PBEsol on HSE06 geometries run on monoclinic zirconium dioxide in P2_1/c, (N_{O}–Sc_{Zr}) defect complex, charge +1, spin 1/2, on the O site with 3 Zr at a mean 2.09 Å, about C1 symmetry, nucleus: Zr with 7 O at 2.08 to 2.28 Å, 3.14 Å from the atom with the most spin finished: quadrupole coupling eQVzz/h of ⁹¹Zr = -44.7 MHz, net spin on the atom (in its Voronoi cell) = 0.010 electrons